Computed values

| crystal | symmetry | case | theory | remark | result |
|---|---|---|---|---|---|
| Re8Ti3Zr | P3m1 | +6.75% shear deformation between [11-20] and [1-100] | GGA-PBEsol | - | electronic density of states near the Fermi level (within about 0.4 eV) 0.995 states/eV per atom; E_strain 14.77 meV/atom; shear stress 4.468 GPa |
| NbSiC2 | P3m1 | +2.4% uniaxial deformation along [0001] | GGA-PBEsol | - | electronic density of states near the Fermi level (within about 0.4 eV) 0.231 states/eV per atom; E_strain 7.948 meV/atom; uniaxial stress σ (positive in tension) 8.961 GPa |
| Cr2WMoN4 | P3m1 | P3m1 order with 4% unlike pairs | GGA-PBE | - | electronic density of states near the Fermi level (within about 0.4 eV) 0.588 states/eV per atom; E − E(P3m1 order, 9% unlike pairs) 3.254 meV/atom |
| InLiO | P4222 | - | LDA | - | electronic density of states near the Fermi level (within about 0.4 eV) 0.306 states/eV per atom |
| Sn4S3Te5 | Pm | lattice fixed to that of W4S3Te5 | r²SCAN | - | electronic density of states near the Fermi level (within about 0.4 eV) 0.355 states/eV per atom |
| Nb3N2O3 | Cmc2_1 | - | SCAN | - | electronic density of states near the Fermi level (within about 0.4 eV) 0.256 states/eV per atom |
| FeLiS2 | C2/m | - | PW91 | doubtful | electronic density of states near the Fermi level (within about 0.4 eV) 0.724 states/eV per atom |
| IrRu2WO8 | Imm2 | at p = 10 GPa | r²SCAN | - | electronic density of states near the Fermi level (within about 0.4 eV) 0.348 states/eV per atom |
| TiZrN2 | Cmmm | -0.5% isotropic strain within the (010) plane | r²SCAN | - | electronic density of states near the Fermi level (within about 0.4 eV) 0.379 states/eV per atom; E_strain 1.054 meV/atom; average in-plane stress (tensile positive) -2.759 GPa |
| CuLaSrO4 | Cmmm | -2.4% isotropic strain within the (001) plane | LDA+U | - | electronic density of states near the Fermi level (within about 0.4 eV) 0.256 states/eV per atom |
| Hf3PbSe8 | Cmmm | +1.5% uniaxial deformation along [010] | RPBE | - | electronic density of states near the Fermi level (within about 0.4 eV) 0.435 states/eV per atom |
| Al6Au4Rb | P-6m2 | - | r²SCAN | - | electronic density of states near the Fermi level (within about 0.4 eV) 0.278 states/eV per atom |
| HfZrCN | Pm | +2% uniaxial strain along [010], other dimensions held | GGA-PBEsol | - | electronic density of states near the Fermi level (within about 0.4 eV) 0.243 states/eV per atom; E_strain 7.081 meV/atom; uniaxial stress σ (positive in tension) 9.597 GPa |
| TiTaNbN3 | Pmm2 | +2% uniaxial strain along [001] | LDA | - | electronic density of states near the Fermi level (within about 0.4 eV) 0.430 states/eV per atom |
| PdFe2Ru | P4/mmm | -2.4% isotropic strain within the (001) plane | r²SCAN+rVV10 | doubtful | electronic density of states near the Fermi level (within about 0.4 eV) 0.766 states/eV per atom; max. atomic spin moment m_s 3.352 Bohr magnetons |
| TiZrGe2 | Pmma | - | GGA-PBEsol | - | electronic density of states near the Fermi level (within about 0.4 eV) 0.544 states/eV per atom |
| Ta2Si2CGe3 | Cmm2 | lattice fixed to that of Pb2Si2CGe3 | r²SCAN+rVV10 | - | electronic density of states near the Fermi level (within about 0.4 eV) 0.456 states/eV per atom |
| Si7C4Ge3 | R3m | at 1.5 GPa | GFN1-xTB (tight binding) | - | electronic density of states near the Fermi level (within about 0.4 eV) 0.259 states/eV per atom |
| NiPd | Pmmn | non-spin-polarized | LDA | doubtful | electronic density of states near the Fermi level (within about 0.4 eV) 1.872 states/eV per atom |
| Al8Co3Ir5 | Amm2 | +2% isotropic strain within the (100) plane | LDA | - | electronic density of states near the Fermi level (within about 0.4 eV) 0.323 states/eV per atom; E_strain 11.59 meV/atom; average in-plane stress (tensile positive) 7.497 GPa |
| simple cubic Sb | - | - | optB88-vdW | - | electronic density of states near the Fermi level (within about 0.4 eV) 0.545 states/eV per atom |
| MoNbW2Ge2Si6 | Pm | -2% isotropic strain within the (001) plane | GGA-PBE | - | electronic density of states near the Fermi level (within about 0.4 eV) 0.232 states/eV per atom |
| GeSi5C5Sn | P3m1 | +1.2% isotropic strain within the (0001) plane | rev-vdW-DF2 | - | electronic density of states near the Fermi level (within about 0.4 eV) 0.158 states/eV per atom; E_strain 4.955 meV/atom; average in-plane stress (tensile positive) 5.055 GPa |
| TiP | Fm-3m | initial structure: rock salt | r²SCAN | - | electronic density of states near the Fermi level (within about 0.4 eV) 0.604 states/eV per atom |